{"compound": "InGaZnO4 (amorphous)", "system": "Ga atom (neighbours O at 1.83, 1.83, 1.87 and 1.88 Å; nearest metal Ga at 2.96 Å; 2.4 Å from the defect) at interstitial H (charge +1; as a hydroxyl; nearest metals Ga at 2.4 Å, Zn at 2.5 Å, Zn at 2.7 Å, Zn at 2.8 Å and Ga at 3.0 Å)", "method": "LAK on r²SCAN geometries", "remark": "such values missed their lab check; a learned potential made the glass", "quadrupole coupling C_Q of ⁷¹Ga [MHz]": 14.6, "field-gradient asymmetry η": 0.63}